DFT results

Q: What does the free ion's multiplets give for CaCeP2 in I41/amd, no. 141?
A: The effective paramagnetic moment μ_eff of the isolated f-electron ion at 300 K is 2.6 μB.

Task: estimate the the free ion's multiplets result for Ga2Te3Tm in Immm, no. 71.
Answer: effective paramagnetic moment μ_eff of the isolated f-electron ion at 300 K 7.6 μB

Task: estimate the the free ion's multiplets result for Nd2O6S in C2/c, no. 15.
Answer: effective paramagnetic moment μ_eff of the isolated f-electron ion at 300 K 3.7 μB

Task: estimate the the free ion's multiplets result for Sm8Si4O14Te5Se in I41/amd.
Answer: effective paramagnetic moment μ_eff of the isolated f-electron ion at 300 K 1.6 μB